First-principles data

[r²SCAN+rVV10] VTeS (P3m1): exfoliation energy = 23.4 meV Å⁻², exfoliation energy E_exf = 81 meV atom⁻¹, monolayer density of states at the Fermi level = 0.29 per eV per atom, energy overlap between the valence and conduction bands of a single layer = 0.68 eV, electrostatic potential step across the monolayer = 0.84 eV
[HSE06] hexagonal BN, sodium diffusing interstitially, singly positive (remark: this method missed its lab check): barrier height for (0 0 1) in-plane migration = 0.37 eV